First-principles data

Er3GaS6 (space group Cmc21), at 600 K by r²SCAN => phononic part of the thermal conductivity 1.7 W m-1 K-1, lattice contribution to thermal conductivity in the isotopically pure limit 1.7 W m-1 K-1, phonon thermal conductivity for a grain size of 100 nm 1.2 W m-1 K-1, lattice thermal diffusivity (D_lat) 0.92 mm²/s, isochoric heat capacity Cv 1.82 MJ/(m³ K), Cv-weighted anharmonic phonon linewidth as % of frequency 3.5
O2RbTm (space group R-3m), at 300 K by r²SCAN => lattice thermal conductivity along the a axis 11 W m-1 K-1, lattice thermal conductivity along the b axis 11 W m-1 K-1, phonon thermal conductivity parallel to c 5.1 W m-1 K-1